Formula	System	Functional	Remark	e²Qq/h for ⁶³Cu [MHz]
zircon-type HfO4Si	point defect Cu_Hf, charge +1, spin 2, about C1 symmetry, nucleus: Cu with 5 O at 1.93 to 2.06 Å, part of the defect and with the most spin	r²SCAN on HSE06 geometries	not checked against measurements; a lower, rearranged state exists	10.9
OZn	Li_Zn–Cu_Zn, charge 0, spin 1, about Cs symmetry, nucleus: Cu with 4 O at 1.85 to 1.92 Å, part of the defect and with the most spin	DD-PBE0 on HSE06 geometries	not checked against measurements	57.1